We ran r²SCAN on AuLaO2 (R-3m, No. 166) and found that its E_hull is 62 meV atom⁻¹, its cohesive energy is 5.63 eV atom⁻¹, its volumetric mass density is 7.88 g/cm³ and its E_form (SOC) is -2.362 eV atom⁻¹. When FeTaB (P-62m, No. 189) is calculated with r²SCAN, the mean Bader basin volume V_Bader of Ta is 12.1 Å3, the mean Bader basin volume V_Bader of Fe is 10.7 Å3 and the mean Bader basin volume V_Bader of B is 10.1 Å3. We ran r²SCAN on Pd4NbTi (Pmmm, No. 47) and found that its volume-normalized absorption cross section of a small nanosphere in water (400–700 nm) is 9.3 μm²/μm³ and its volume-normalized absorption cross section of a small nanosphere in water (700–1350 nm) is 5.0 μm²/μm³. We ran r2SCAN+rVV10 on C10H10MnN8O6 (P-1, No. 2) and found that its net magnetic moment μ is 0.14 μB per atom. We ran r²SCAN on Sn2Y (Cmmm, No. 65) and found that its mean net atomic charge of Y from Bader analysis is 1.55 e and its mean net atomic charge of Sn from Bader analysis is -0.78 e. When the 121Sb Mössbauer spectrum of ZrMoSb4 (Cm) is calculated with r²SCAN, the average isomer shift relative to InSb is -0.08 mm/s. We ran r²SCAN on Sn4AuCu3Sr2 (P-4m2, No. 115) and found that its Cu–Sn nearest-neighbor distance is 2.58 angstrom, its Au–Sn nearest-neighbor distance is 2.71 angstrom and its Sr–Sn nearest-neighbor distance is 3.45 angstrom. We ran r2SCAN+rVV10 on PtTaTe5 (Cmcm, No. 63) and found that its zz component of the Ta electric-field-gradient tensor in its principal axis system is -10.8 ×10²¹ V/m², its EFG asymmetry parameter η at the Ta site is 0.27, its Ta NQCC (absolute value) is 828 MHz and its highest NQR transition frequency for Ta is 176 MHz. When Rh5LaP3 (Cmcm, No. 63) is calculated with r²SCAN, the plasma frequency is 2.29 eV, the r.m.s. Fermi speed is 2.70 ×10⁵ m/s, the resistivity–mean free path product (ρλ) is 26.9 ×10⁻¹⁶ Ω m², the smallest principal plasma frequency is 1.29 eV, the ωp,max is 2.77 eV and the ρλ product along the best axis is 18.8 ×10⁻¹⁶ Ω m². We ran r²SCAN on AgLiS4O14 (P-1, No. 2) and found that its volume is 14.0 A^3/atom. We ran r²SCAN on MgCuIn2 (P4mm) and found that its interband ε2 at 3 eV is 5.3 and its interband ε2 at 5 eV is 2.0. When AuSc4GeC2 (P-6m2, No. 187) is calculated with r²SCAN, the volume-normalized absorption cross section of a small nanosphere in water (400–700 nm) is 17 μm²/μm³ and the volume-normalized absorption cross section of a small nanosphere in water (700–1350 nm) is 5.6 μm²/μm³.